Calculated properties

r²SCAN predicts that TmCuO2 [P63/mmc] has an atomic volume of 14.5 Å³ per atom.